{"compound": "HfNb2TiO8", "space_group": "Pm", "system": "Se substituting for O (site 4 of 8), 1 in 16", "method": "r²SCAN", "remark": "doubtful", "substitution energy E_sub [eV]": 3.5}
{"compound": "Cu3PSSe3", "space_group": "Cm", "system": "chlorine substituting for selenium (site 1 of 2), on 1 of 12 sublattice sites", "method": "r²SCAN", "substitution energy E_sub [eV]": -0.3}
{"compound": "As3Nb8P5", "space_group": "Amm2", "system": "silicon substituting for phosphorus (site 4 of 4), on 1 of 10 sublattice sites", "method": "mBEEF", "remark": "doubtful: it includes the strain energy of another functional's geometry", "substitution energy E_sub [eV]": 1.6}
{"compound": "Hg3Te7Zn4", "space_group": "Cm", "system": "aluminum substituting for zinc (site 1 of 4), on 1 of 12 sublattice sites", "method": "PBEsol", "remark": "doubtful", "substitution energy E_sub [eV]": 0.7}
{"compound": "In5AlP6", "space_group": "C2", "system": "Ge substituting for P (site 3 of 3), 1 in 18", "method": "r2SCAN+SOC", "remark": "doubtful: it includes the strain energy of another functional's geometry", "substitution energy E_sub [eV]": 1.9}
{"compound": "Sr2CaAl9", "space_group": "R-3m", "system": "Ba substituting for Sr, 1 in 8", "method": "PET-MAD-S 1.6 (machine-learned potential)", "substitution energy E_sub [eV]": 0.3}
{"compound": "GeO8Ti3", "space_group": "P-4m2", "system": "tantalum substituting for titanium (site 1 of 2), on 1 of 12 sublattice sites", "method": "WC", "remark": "doubtful: it includes the strain energy of another functional's geometry", "substitution energy E_sub [eV]": 0.9}
{"compound": "orthorhombic copper germanium selenide", "system": "gold substituting for germanium, on 1 of 5 sublattice sites", "method": "rev-vdW-DF2", "remark": "doubtful: it includes the strain energy of another functional's geometry", "substitution energy E_sub [eV]": 0.9}
{"compound": "Ag2Al7La2Sr", "space_group": "C2/m", "system": "lead substituting for silver, on 1 of 6 sublattice sites", "method": "PBEsol", "substitution energy E_sub [eV]": 0.9}
{"compound": "KMgSiTe4Tl", "space_group": "I222", "system": "gallium substituting for magnesium, on 1 of 4 sublattice sites", "method": "HSE06", "substitution energy E_sub [eV]": 2.0}
{"compound": "A15 CoV3", "system": "arsenic substituting for vanadium, on 1 of 24 sublattice sites", "method": "r2SCAN+rVV10+SOC", "remark": "doubtful: it includes the strain energy of another functional's geometry", "substitution energy E_sub [eV]": -0.3}
{"compound": "Ge3Si4Sn", "space_group": "C2", "system": "carbon substituting for tin, on 1 of 6 sublattice sites", "method": "PBEsol", "substitution energy E_sub [eV]": 0.6}
{"compound": "AuIn3Ti4", "space_group": "P4/mmm", "system": "zinc substituting for indium (site 2 of 2), on 1 of 12 sublattice sites", "method": "HSE06", "remark": "doubtful: it includes the strain energy of another functional's geometry", "substitution energy E_sub [eV]": 0.2}
{"compound": "Cr3Hf2Mn", "space_group": "R-3m", "system": "zirconium substituting for hafnium, on 1 of 8 sublattice sites", "method": "LAK", "remark": "doubtful: it includes the strain energy of another functional's geometry", "substitution energy E_sub [eV]": 0.3}
{"compound": "V2Ru3Fe3", "space_group": "R3m", "system": "Cr substituting for V (14-fold site), 1 in 8", "method": "PBEsol", "remark": "doubtful", "substitution energy E_sub [eV]": 0.9}
{"compound": "Ag2Cu3Pt", "space_group": "Cm", "system": "gold substituting for platinum, on 1 of 9 sublattice sites", "method": "SevenNet-l3i5 (machine-learned potential)", "substitution energy E_sub [eV]": 0.3}
{"compound": "LaSe8Zr4", "space_group": "R-3m", "system": "tellurium substituting for selenium (3-fold site), on 1 of 16 sublattice sites", "method": "PBEsol", "substitution energy E_sub [eV]": 0.8}
{"compound": "NbS", "space_group": "P3m1", "system": "Bi substituting for Nb, 1 in 18", "method": "r2SCAN+SOC", "remark": "doubtful: it includes the strain energy of another functional's geometry", "substitution energy E_sub [eV]": 4.8}
{"compound": "Mg2SiO4 (magnesium orthosilicate)", "space_group": "Cmc21", "system": "palladium substituting for magnesium (4-fold site), on 1 of 12 sublattice sites", "method": "LDA", "remark": "doubtful: it includes the strain energy of another functional's geometry", "substitution energy E_sub [eV]": 6.0}
{"compound": "Ga2MgZn3", "space_group": "Immm", "system": "indium substituting for magnesium, on 1 of 6 sublattice sites", "method": "r²SCAN", "substitution energy E_sub [eV]": 1.0}
{"compound": "CRu3Zr", "space_group": "Pm-3m", "system": "tantalum substituting for zirconium, on 1 of 8 sublattice sites", "method": "PBEsol", "substitution energy E_sub [eV]": 0.9}
{"compound": "LiNbO3-type ZnTiO3", "space_group": "R3c", "system": "Ca substituting for Zn, 1 in 8", "method": "r²SCAN", "substitution energy E_sub [eV]": -3.4}
{"compound": "Co2GeMn", "space_group": "Fm-3m", "system": "gallium substituting for manganese, on 1 of 8 sublattice sites", "method": "optB86b-vdW", "remark": "doubtful: it includes the strain energy of another functional's geometry", "substitution energy E_sub [eV]": 0.2}
{"compound": "C2Ge2Si3Sn", "space_group": "Pm", "system": "niobium substituting for tin (site 1 of 2), on 1 of 4 sublattice sites", "method": "r²SCAN", "substitution energy E_sub [eV]": 0.4}